Simulation summary

A Zn atom (bonded to 4 O; 3.52 Å from the defect) at interstitial H (charge -1; as H on metal; nearest metals Zn at 1.6 Å, Zn at 1.8 Å, Ga at 3.0 Å, Zn at 3.4 Å and Zn at 3.4 Å) in a-InGaZnO<sub>4</sub> cooled at a rate of 3 × 10¹² K/s was studied in LAK on r²SCAN geometries (remark: such values missed their lab check; a learned potential made the glass; usually not the lowest form at this charge; includes a lasting rearrangement of the glass), where its C_Q (e²qQ/h) of ⁶⁷Zn equals -23.9 MHz.